First-principles data

GGA-PBEsol run on TiSi2 [Fddd], B on Si's site, with a the shortest axis and c the longest (remark: not checked against measurements) finished: formation energy relative to that of B's most stable site (extreme Ti-rich limit, where a native defect costs no energy) = 0.24 eV, formation energy relative to that of B's most stable site (extreme Si-rich limit, where a native defect costs no energy) = 2.01 eV, formation energy relative to that of B's most stable site (chemical potentials midway between their two extremes) = 1.13 eV